{"formula": "V6Ru5Rh", "sg": "C2/m, No. 12", "xc": "r²SCAN", "avg. Bader vol. (V) [Å³]": 9.4, "avg. Bader vol. (Ru) [Å³]": 17.5, "avg. Bader vol. (Rh) [Å³]": 17.6}
{"formula": "Nb2Ru3Ge2", "sg": "R3m", "xc": "r²SCAN", "avg. Bader vol. (Nb) [Å³]": 13.5, "avg. Bader vol. (Ru) [Å³]": 17.3, "avg. Bader vol. (Ge) [Å³]": 16.0}
{"formula": "magnesium hexafluorogermanate", "sg": "P312, No. 149", "xc": "r²SCAN", "avg. Bader vol. (Mg) [Å³]": 4.6, "avg. Bader vol. (Ge) [Å³]": 5.4, "avg. Bader vol. (F) [Å³]": 13.0}
{"formula": "GdOS", "sg": "Cmce", "xc": "r²SCAN", "avg. Bader vol. (Gd) [Å³]": 15.2, "avg. Bader vol. (O) [Å³]": 13.9, "avg. Bader vol. (S) [Å³]": 22.6}
{"formula": "Fe17Ni12", "sg": "I-43m, No. 217", "xc": "r²SCAN", "avg. Bader vol. (Fe) [Å³]": 11.3, "avg. Bader vol. (Ni) [Å³]": 11.8}
{"formula": "RhAgZn2", "sg": "P4/mmm, No. 123", "xc": "r²SCAN", "avg. Bader vol. (Rh) [Å³]": 17.3, "avg. Bader vol. (Ag) [Å³]": 16.1, "avg. Bader vol. (Zn) [Å³]": 11.7}
{"formula": "Hf13S24", "sg": "P-1, No. 2", "xc": "r²SCAN", "avg. Bader vol. (Hf) [Å³]": 12.4, "avg. Bader vol. (S) [Å³]": 27.6}
{"formula": "Sr3IrZn", "sg": "Pmmn", "xc": "r²SCAN", "avg. Bader vol. (Sr) [Å³]": 24.4, "avg. Bader vol. (Ir) [Å³]": 44.7, "avg. Bader vol. (Zn) [Å³]": 41.8}
{"formula": "SrLa2Ni2", "sg": "P4/mbm, No. 127", "xc": "r²SCAN", "avg. Bader vol. (Sr) [Å³]": 25.0, "avg. Bader vol. (La) [Å³]": 27.7, "avg. Bader vol. (Ni) [Å³]": 26.2}
{"formula": "Ti6IrAs2", "sg": "P-62m, No. 189", "xc": "r²SCAN", "avg. Bader vol. (Ti) [Å³]": 11.8, "avg. Bader vol. (Ir) [Å³]": 27.1, "avg. Bader vol. (As) [Å³]": 24.0}
{"formula": "Cu2PSe4", "sg": "I-42m, No. 121", "xc": "r²SCAN", "avg. Bader vol. (Cu) [Å³]": 14.7, "avg. Bader vol. (P) [Å³]": 15.4, "avg. Bader vol. (Se) [Å³]": 28.2}
{"formula": "YbGa2", "sg": "P6/mmm, No. 191", "xc": "r²SCAN", "avg. Bader vol. (Yb) [Å³]": 16.8, "avg. Bader vol. (Ga) [Å³]": 22.2}